DFT results

formula	symmetry	case	theory	remark	result
(11-20) trigonal Ba2SrSi6 surface	P-3m1	8.0 Å film	DFT-LDA	-	workfunction 3.5 eV
triclinic ordered PdSeTe0.75S0.25	P1	-	DFT (PBEsol)	-	D_calc 7.718 g/cm³; average distance from each atom to its closest neighbor 2.535 Å; lattice constant a 6.268 Å; cell parameter along the b axis 6.280 Å; lattice parameter c 6.321 Å; average distance between S and its 3 nearest neighbours 2.491 Å
rhombohedral ordered LiTa0.5Nb0.5O3	R-3	-	r2SCAN+D3(BJ)-ATM	-	hole effective mass (harmonic mean over directions) 1.697 mₑ
monoclinic ordered In0.625Al0.125Ga0.25P0.375Sb0.625	Pm	-	DFT (PBEsol)	-	formation energy referenced to the Pm phases of In5Ga3P3Sb5 and In5Al3P3Sb5 -1.700 meV/atom
hexagonal cadmium telluride	-	neutral Te_i, 36-atom cell, Cd-rich	MACE-MPA-0 (machine-learned potential)	doubtful	energy of formation 2.4 eV
GeSi7C8	R3m	-	r2SCAN+D3(BJ)	-	theoretical widest DOS gap near the Fermi level EF 1.704 eV; theoretical gap between the highest occupied and lowest unoccupied levels 1.704 eV
Hf2TiS6	C2/m	sheet, 2 layers	DFT-LDA	-	CBM depth below vacuum 5.8 eV
BiSbSeTe2	-	I_Te (site 2 of 4) in a sheet, 1 in 8	DFT (PBE)	doubtful	workfunction 4.1 eV
(010) orthorhombic Ta5WC6 surface	Cmmm	20.1 Å film	DFT (PBE)	-	surface energy σ 1.5 J m-2
rhodium (Rh)	-	thin film exposing the (11-20) face, about 8 Å thick	DFT (PBE)	-	lattice constant a 4.386 Å; cell parameter along the b axis 4.724 Å; average distance from each atom to its closest neighbor 2.592 Å; height difference Δz between the highest and lowest atoms 6.527 Å
monoclinic ZrSnS4	P2/m	freestanding sheet, 2 layers	HSE06 hybrid DFT	-	CBM depth below vacuum 6.1 eV
(100) monoclinic ordered Hf0.5Ti0.5GeSi surface	C2	4.3 Å film	DFT (PBEsol)	-	workfunction 4.3 eV